First-principles data

We ran r2SCAN meta-GGA on Mo replacing Zr (Mo_Zr) in monoclinic zirconia (N↑ − N↓ equivalent to 0 μB at q = +2 and 1 μB at q = +1) (remark: such values missed their lab check) and found that its emission FWHM at 0 K for electron capture in charge state +2 is 0.54 eV.

We ran r2SCAN+rVV10//rev-vdW-DF2 on SiH2I2* → SiHI2* + H* on the Si-terminated (10-11) surface of hexagonal MoSi2 (remark: not checked against measurements; the surface itself rearranges; an adsorbate has partly split) and found that its reaction energy with each species adsorbed separately is -1.42 eV.

We ran ωB97X-D3(BJ) on gaseous Cu(OMe)⁺ (doublet, cation of: methoxocopper) and found that its Hirshfeld atomic charge of Cu is 0.77 e, its Hirshfeld (stockholder) charge of coordinated methoxide is 0.23 e, its Hirshfeld spin on Cu is 0.08 and its Hirshfeld spin population on the methoxy ligand is 0.92.

When the 180° domain wall on (21-30) in wurtzite AlP (an IDB* with a kink every 2½ cells, whose step moves those kinks, at +3% biaxial strain across the polar axis) is calculated with LDA on r2SCAN+rVV10 geometries (remark: not checked against measurements), the DW energy is 188.6 mJ/m² and the energy barrier for domain-wall motion by one step, per unit area is 131.7 mJ/m².

When YPd3S4 in Pm-3n (relaxed using the r2SCAN functional) is calculated with PBEsol + Boltzmann transport with a constant mean free path (remark: the same calculation in r2SCAN missed its lab check; the mean Hall coefficient's sign depends on the scattering that is assumed), the single-band carrier concentration at 295 K from the absolute value of the mean R_H is 13.1 ×10²² cm⁻³ and the Hall mobility per nm of mean free path at 295 K is 0.184 cm²/(V s).

When interstitial Pd (Pd_i) in diamond (carbon) is calculated with r2SCAN meta-GGA (remark: this charge state isn't settled), the palladium Bader net charge at a total defect charge of +2 is 0.63 e, the palladium Bader net charge at a total defect charge of +1 is 0.59 e and the palladium Bader net charge at a total defect charge of -2 is 0.52 e.

We ran r2SCAN+rVV10//rev-vdW-DF2 on NHN(a) → NH(a) + N(a) on the Ru(10-11) facet (remark: not checked against measurements) and found that its reaction energy with each species adsorbed separately is -1.84 eV.

When PBr2⁺ formation from gas-phase PClBr2 (e⁻ + PClBr2 → PBr2⁺ + Cl + 2e⁻) is calculated with B2GP-PLYP-D3(BJ)//ωB97X-D3(BJ) (remark: not checked against measurements), the E_th (thermochemical, 0 K) is 11.53 eV.

We ran rev-vdW-DF2 on the reaction ScCp3(g) + 6 [AlH(CH3)2]2(g) → Al3Sc(s) + 3 AlCp(g) + 6 Al(CH3)3(g) + 3 H2(g) + 6 CH4(g) (remark: this method missed its lab check, putting depositions too far uphill) and found that its reaction energy (electronic) is 3.41 eV, its free energy change of the reaction at 200 °C, 1 bar of each gas is -3.58 eV, its free energy change of the reaction at 300 °C, 1 bar of each gas is -5.00 eV and its free energy change of the reaction at 400 °C, 1 bar of each gas is -6.40 eV.

When dissociative ionization of gaseous SiO(OH) into Si(OH) + O⁺ + 2 e⁻ by electron impact is calculated with CCSD(T)//ωB97X-D3(BJ) (remark: not checked against measurements), the E_th (thermochemical, 0 K) is 19.16 eV.

When gaseous ZrCl (name: zirconium monochloride) is calculated with ωB97M-V//ωB97X-D3(BJ) (remark: not checked against measurements), the anion vertical electron detachment energy (VEDE) is 1.16 eV.

When an O atom (bonded to 2 Si at 1.60 Å with an angle of 148°; 3.4 Å from the defect's centre; 6.6 Å into the amorphous SiO2 from the interface) at a Si dangling bond (backed by three O) (charge 0; spin moment 1 μB; 3.3 Å into the amorphous SiO2 from the interface) in a stack of SiO2 on Si(001) (model 4) is calculated with PBEsol ΔSCF on HSE06 geometries (remark: atoms' shifts narrowly missed their lab check; one small model of the interface; the mean of any spin-split line), the O 1s core-level shift relative to the same atom in the defect-free structure is 0.00 eV.

When the gas-phase reaction Ru(CO)4 → Ru(CO)3 + CO is calculated with PBE0-D3(BJ) (remark: not checked against measurements), the enthalpy change for the reaction at 298 K is 178.1 kJ mol⁻¹ and the reaction entropy change, ΔS_r, at 298 K and 1 bar is 154 J/(mol K).

When the vacancy-H pair (Vac_Hf–H_i) in HfZrO4 (HZO) in Pc (polar orthorhombic phase, alternating Hf/Zr (001) layers, charge state -3) is calculated with r2SCAN meta-GGA (remark: such values missed their lab check), the O 1s XPS binding energy shift from the pristine host (initial-state approximation, one atom 1.5 Å away from the defect center) is 0.24 eV, the O 1s XPS binding energy shift from the pristine host (initial-state approximation, one atom 2.2 Å away from the defect center) is -0.95 eV, the initial-state O 1s core-level binding energy shift relative to pristine bulk for an atom 2.5 Å from the defect center (3rd highest value among 3 inequivalent site types at that distance) is -1.07 eV, the oxygen 1s initial-state chemical shift in binding energy, referenced to the perfect lattice, for the atom with the 2nd highest value among 3 distinct kinds lying 2.5 Å from the centre of the defect is -0.94 eV, the initial-state O 1s core-level binding-energy shift relative to the perfect crystal (single atom 2.5 Å from the defect center, highest value among 3 inequivalent sites at that distance) is -0.87 eV and the O 1s XPS binding energy shift from the pristine host (initial-state approximation, one atom 2.8 Å away from the defect center) is -1.10 eV.

When an In atom (bonded to 6 O; 3.28 Å from the defect) at an O vacancy holding one H (charge +1; as H on metal; the missing O was bonded to 1 In and 3 Zn; nearest metals Zn at 1.9 Å, Zn at 1.9 Å, Zn at 2.5 Å, In at 2.7 Å and In at 3.3 Å) in amorphous In-Zn oxide (In:Zn = 1:3) is calculated with HSE06 on r2SCAN geometries (remark: such values missed their lab check, which had only other elements; a learned potential made the glass; the structure isn't a minimum in HSE06; the sign means little, as η is near 1), the quadrupole coupling constant C_Q of ¹¹⁵In is 165 MHz.

We ran r2SCAN+rVV10 on the band of the wag of NH2 bonded to Al (mixed with the torsion of NH2 bonded to Al; 5 modes per cell) at the reacting site before the step N-H* + HfCl4 → N-HfCl3* + HCl on (10-10) face of AlN whose topmost Al atoms each carry one NH2 and whose topmost N atoms each carry one H (supercell cross-section 0.9 nm²) (remark: not checked against measurements; less sure, as it couples to atoms that were held) and found that its IR band intensity per simulation cell (electric field along the surface normal) is 0.6 km/mol.

When a surface Si atom (bonded to 4 N; 3.4 Å below the surface's top heavy atom) of amorphous Si2N2O with 1.7 NH2, 3.4 OH and 3.4 NH per nm² is calculated with PBEsol ΔSCF on r2SCAN+rVV10 geometries (remark: its lab check passed, but had no case like this; one small patch, and a learned potential made the glass; the surface is metastable, as it has a lower form), the E_B(Si 2p3/2) (E_vac = 0, calibrated to one experimental line) is 106.67 eV and the Si 2p3/2 BE shift from the substrate signal is 0.21 eV.

We ran r2SCAN meta-GGA on an O atom (bonded to 3 In and 1 Zn at 1.98 to 2.18 Å) in amorphous In-Zn-O with In:Zn = 1:1 (non-defective cell, melt-quench realization 1) (remark: such values missed their lab check; a learned potential made the glass) and found that its oxygen-17 quadrupolar coupling C_Q is 1.84 MHz and its η_Q is 0.23.

We ran r2SCAN + Boltzmann transport with a constant mean free path on LaCu2Si2 in I4/mmm (relaxed using the r2SCAN functional) (remark: this method missed its lab check) and found that its single-band carrier concentration at 295 K from the absolute value of the mean R_H is 1.85 ×10²² cm⁻³ and its Hall mobility per nm of mean free path at 295 K is 2.21 cm²/(V s).

We ran HSE06 on r2SCAN geometries on an O atom (bonded to 3 In and 1 Zn; 3.22 Å from the defect) at an O vacancy (charge 0; the missing O was bonded to 3 In; nearest metals In at 1.7 Å, In at 1.8 Å, In at 2.2 Å, In at 3.2 Å and Ga at 3.6 Å) in amorphous multicomponent oxide with In, Ga and Zn cations in a mole ratio of 3:1:1 (remark: such values missed their lab check; a learned potential made the glass) and found that its oxygen-17 quadrupolar coupling C_Q is 2.26 MHz.

We ran PBEsol (partly with r2SCAN force constants) + T-matrix and Boltzmann transport on P replacing C (P_C) in zinc-blende silicon carbide (net charge +1 per defect, number density 1 x 10^20/cm^3, scattering by free charge carriers excluded) (remark: the same calculation in r2SCAN missed its lab check on dopants that give free carriers; may not be converged in the phonon mesh) and found that its lattice thermal conductivity at 300 K with defect scattering from the mass difference only is 381 W/m·K.

When gaseous BaO⁻ (doublet, anion of: barium monoxide) is calculated with ωB97X-D3(BJ), the Hirshfeld atomic charge of Ba is -0.21 e, the Hirshfeld atomic charge of O is -0.79 e, the Hirshfeld spin on Ba is 1.00 and the Hirshfeld spin on O is 0.00.

When the band of the Ge-H stretch of GeH2 bonded to two Si (the higher in wavenumber of 2 such; one mode per cell) at the reacting site before the step Cl* + H* → HCl(g) (with both atoms from the first of two neighbouring top atoms that aren't dimerised (SiH-Cl and GeH-H); each site atom also has an outer H) on otherwise H-covered Si(001)-2×1 (2.4 nm² cell) is calculated with DFT (PBEsol), the harmonic frequency is 2074 cm-1.

When the Σ3 (111)[1-10] symmetric tilt grain boundary in fluorite CoSi2 is calculated with DFT (PBEsol) (remark: not checked against measurements; may include another fault beside the boundary; a lower structure may exist; the cut leaves faces that lie above the crystal's plain ones), the ideal work of separation is 3.23 J/m2.